Calculated properties

We ran r²SCAN on EuCuOSe (P4/nmm) and found that its Bader partial charge averaged over Eu sites is 1.88 e, its Bader partial charge averaged over Cu sites is 0.39 e, its Bader partial charge averaged over O sites is -1.33 e and its Bader partial charge averaged over Se sites is -0.94 e.
We ran r²SCAN on monoclinic Ag5Ba2CeS6 (C2/m) and found that its Bader partial charge averaged over Ag sites is 0.34 e, its Bader partial charge averaged over Ba sites is 1.49 e, its Bader partial charge averaged over Ce sites is 1.85 e and its Bader partial charge averaged over S sites is -1.09 e.
We ran r²SCAN on dhcp Co and found that its Bader partial charge averaged over Co sites is 0.00 e.
We ran r²SCAN on tetragonal PdRh2Y2 (P4/mbm) and found that its Bader partial charge averaged over Y sites is 1.68 e, its Bader partial charge averaged over Rh sites is -1.25 e and its Bader partial charge averaged over Pd sites is -0.86 e.
We ran r²SCAN on NbV5Fe6 (Cmmm) and found that its Bader partial charge averaged over Nb sites is 0.70 e, its Bader partial charge averaged over V sites is 0.80 e and its Bader partial charge averaged over Fe sites is -0.78 e.
When monoclinic InSbSe (Pm) is calculated with r²SCAN+rVV10, the Bader partial charge averaged over In sites is 0.84 e, the Bader partial charge averaged over Sb sites is -0.04 e and the Bader partial charge averaged over Se sites is -0.79 e.
When trigonal BaCoO6Ru (P312) is calculated with r²SCAN+U, the Bader partial charge averaged over Ba sites is 1.71 e, the Bader partial charge averaged over Co sites is 1.59 e, the Bader partial charge averaged over Ru sites is 2.31 e and the Bader partial charge averaged over O sites is -0.93 e.
We ran r²SCAN+U on Li4MnCr3O8 (C2/m) and found that its Bader partial charge averaged over Li sites is 0.90 e, its Bader partial charge averaged over Mn sites is 1.78 e, its Bader partial charge averaged over Cr sites is 1.82 e and its Bader partial charge averaged over O sites is -1.36 e.